Simulation summary

gray tin (Sn) by DFT (PBEsol) → Poisson's ratio (Hill) 0.285, empirically predicted hardness HV 3.193 GPa, isotropic aggregate VP 3.525 km/s, polycrystalline transverse sound velocity 1.932 km/s, Debye temperature from elastic constants 196.4 K; vs experiment: Debye temperature 210 K (gray, calorimetric, low-temperature limit); Sn (I41/amd): Vickers hardness 7 kgf/mm², or 0.069 GPa (microhardness), longitudinal speed of sound 3380 m/s (293 K), transverse speed of sound 1.7 km/s (isotropic); Sn (tetragonal, I41/amd): Poisson's ratio 0.33 (298 K)
Li4Zn3CdAs4 in P-43m by PET-OMAD-S (machine-learned potential) → average volume per atom 17.7 Å³/atom